DFT results

When the band of the torsion of OH bonded to Si (mixed with the C-O stretch of O bonded to Al and C; the lower in wavenumber of 2 such; one mode per cell) at the reacting site after the step O-SiMe3* + AlMe2(OiPr) → O-AlMe(OiPr)* + SiMe4 (earlier: SiMe3(NMe2) binds at O-H and loses NMe2 as HNMe2) on alpha-cristobalite SiO2 (101) surface carrying 4.9 × 10¹⁴ single silanols/cm² (simulation cell of 1.6 nm²) is calculated with r2SCAN+rVV10 (remark: such values missed their lab check in r2SCAN+rVV10; the product may have lower forms), the harmonic wavenumber is 956 cm-1.